First-principles data

When the complex formed by H in an interstitial position and a W-on-Hf substitution in m-HfO2 (M_tot = 2 μ_B at q = +1, M_tot = 1 μ_B at q = 0, metastable state at q = +1) is calculated with DD-r²SCAN (remark: such values missed their lab check), the relaxation energy (charge +1, from the geometry of charge 0) is 3.11 eV and the relaxation energy (charge 0, from the geometry of charge +1) is 2.44 eV.
When the complex formed by an In vacancy defect and a Mg-on-In substitution in bixbyite In2O3 (No. 206) (In sites with 6 O ligands, mean bond length 2.18 Å, and 6 O ligands, mean bond length 2.19 Å, net spin moment 0 μB when the charge is -2 and 1 μB when it is -3, metastable geometry at charge -2) is calculated with r²SCAN (remark: one charge is never the lowest (negative U); a lower electronic state was found; the pair isn't bound at some charges; from an extrapolated curve; such values missed their lab check), the relaxation energy (charge -3, from the geometry of charge -2) is 3.60 eV.
We ran DD-r²SCAN on a Sn-on-La substitution in hexagonal La2O3 (No. 164) (M_tot = 0 μ_B at q = -1, M_tot = 1 μ_B at q = -2, metastable state at q = -1) (remark: one charge is never the lowest (negative U); from an extrapolated curve; such values missed their lab check) and found that its relaxation energy (charge -2, from the geometry of charge -1) is 1.60 eV.
We ran HSE06 on Na on Ga's site in zinc-blende GaAs (F-43m) (net spin 1 μB at charge -1 and 0 μB at charge -2) (remark: from an extrapolated curve; such values missed their lab check) and found that its relaxation energy (charge -1, from the geometry of charge -2) is 0.25 eV and its Huang Rhys factor (charge -1, from the geometry of charge -2) is 24.
We ran HSE06 on a Se-on-O substitution in monoclinic ZrO2 (No. 14) (at the O site with 4 Zr neighbors (average distance 2.21 Å), spin moment 1 μB in the +5 charge state and 0 μB in the +4 charge state) (remark: it has rearranged away from the named sites; one charge is never the lowest (negative U); an unsure charge correction; such values missed their lab check) and found that its relaxation energy (charge +5, from the geometry of charge +4) is 0.81 eV, its Huang Rhys factor (charge +5, from the geometry of charge +4) is 21, its effective phonon energy (charge +5, along the +5/+4 configuration coordinate) is 30 meV, its relaxation energy (charge +4, from the geometry of charge +5) is 0.93 eV, its Huang Rhys factor (charge +4, from the geometry of charge +5) is 23 and its effective phonon energy (charge +4, along the +5/+4 configuration coordinate) is 33 meV.
When the complex formed by an O vacancy defect and a Ti-on-Ga substitution in beta-Ga2O3 (No. 12) (Ga site: 6-fold O coordination, mean distance 2.00 Å, O site: 3-fold Ga coordination, mean distance 1.87 Å, net moment 0 μB (q = +1) and 1 μB (q = 0)) is calculated with r²SCAN (remark: the pair isn't bound at some charges; such values missed their lab check), the relaxation energy (charge +1, from the geometry of charge 0) is 1.04 eV, the Huang Rhys factor (charge +1, from the geometry of charge 0) is 26, the effective phonon energy (charge +1, along the +1/0 configuration coordinate) is 34 meV and the effective phonon energy (charge 0, along the +1/0 configuration coordinate) is 33 meV.
We ran HISS on the complex formed by a P-on-Si substitution and a P-on-Si substitution in β-Si3N4 (spin-polarized, total moment 0 μB at charge state +2 and 1 μB at charge state +1) (remark: one charge is never the lowest (negative U); the pair isn't bound at some charges; such values missed their lab check) and found that its relaxation energy (charge +2, from the geometry of charge +1) is 2.34 eV, its Huang Rhys factor (charge +2, from the geometry of charge +1) is 33, its effective phonon energy (charge +2, along the +2/+1 configuration coordinate) is 68 meV, its relaxation energy (charge +1, from the geometry of charge +2) is 1.31 eV, its Huang Rhys factor (charge +1, from the geometry of charge +2) is 24 and its effective phonon energy (charge +1, along the +2/+1 configuration coordinate) is 50 meV.
We ran DD-r²SCAN on Be on C's site next to O on C's site in C (Fd-3m) (net spin 1 μB at charge -1 and 0 μB at charge -2) (remark: such values missed their lab check) and found that its relaxation energy (charge -1, from the geometry of charge -2) is 0.27 eV, its Huang Rhys factor (charge -1, from the geometry of charge -2) is 3.5, its effective phonon energy (charge -1, along the -1/-2 configuration coordinate) is 76 meV, its relaxation energy (charge -2, from the geometry of charge -1) is 0.23 eV, its Huang Rhys factor (charge -2, from the geometry of charge -1) is 3.2 and its effective phonon energy (charge -2, along the -1/-2 configuration coordinate) is 71 meV.